At the rVV10 level, TeS [C2] (remark: doubtful: it relaxed to a cell whose proportions differ from the given one's by over 8%) shows a volume of 29.2 Å³ per atom.
At the HSE06 hybrid DFT level, Te incorporated on the Sb sublattice in triclinic ordered InP<sub>0.75</sub>Sb<sub>0.25</sub> [P1, No. 1] (1 in 4) shows a calculated widest gap near the Fermi level of 0.533 eV and a calculated gap between filled and empty levels of 0.000 eV.